Computed values

| crystal | symmetry | system | method | remark | result |
|---|---|---|---|---|---|
| Ru2CoNiGe4 | Cm, monoclinic | (010)-oriented surface, 9.3-Å-thick slab | HSE06 | - | density of states within about 0.2 eV of the Fermi level 0.290 states/eV per atom |
| Nb5Ir4Pd | P4/mmm | (101) surface, 5.6 Å film | SOGGA | - | density of states within about 0.2 eV of the Fermi level 1.201 states/eV per atom |
| Bi3Te4 | R-3m, rhombohedral | isolated sheet, 2-layer-thick film | HSEsol | doubtful | density of states within about 0.2 eV of the Fermi level 0.370 states/eV per atom |
| Zr3Fe2Rh | - | (110) film, about 9 Å thick ({110} on the underlying cubic axes), with Co for the outermost Fe | PBEsol | - | density of states within about 0.2 eV of the Fermi level 0.586 states/eV per atom; spin polarisation near the Fermi level 11.18 %; largest spin moment on one atom 0.359 μB |
| Sc4Co2Cu | R-3m, rhombohedral | (10-11)-oriented surface, 11.2-Å-thick slab | SG4 | - | density of states within about 0.2 eV of the Fermi level 0.856 states/eV per atom |
| Ta5Mo4 | I4/mmm, tetragonal | (100)-oriented surface, 9.6-Å-thick slab | HSE06 | - | density of states within about 0.2 eV of the Fermi level 0.635 states/eV per atom |
| Au2ZnAl2 | Pmmn, orthorhombic | (010)-oriented surface, 8.7-Å-thick slab | r2SCAN | - | density of states within about 0.2 eV of the Fermi level 0.332 states/eV per atom |
| NbCoSi | P4/nmm, tetragonal | (001)-oriented surface, 6.2-Å-thick slab | TM | - | density of states within about 0.2 eV of the Fermi level 0.748 states/eV per atom |
| SrPdAs | P63/mmc, hexagonal | (11-20)-oriented surface, 6.4-Å-thick slab | HSE06 | - | density of states within about 0.2 eV of the Fermi level 0.498 states/eV per atom |
| thulium | - | thin (001)-oriented layer, ≈8 Å thick, Tm → Zr substitution at the outermost Tm sites | LDA (VWN) | doubtful: the run may have ended in a false, metastable or unconverged electronic or spin state | density of states within about 0.2 eV of the Fermi level 3.801 states/eV per atom; largest spin moment on one atom 0.000 μB |
| VPt7 | I4/mmm, tetragonal | (100)-oriented surface, 5.8-Å-thick slab | r2SCAN | - | density of states within about 0.2 eV of the Fermi level 1.150 states/eV per atom; spin polarisation near the Fermi level 21.49 %; largest spin moment on one atom 1.916 μB |
| Y2Ta2C3 | C2/m, monoclinic | (001)-oriented surface, 10.9-Å-thick slab | PBEsol | - | density of states within about 0.2 eV of the Fermi level 0.523 states/eV per atom |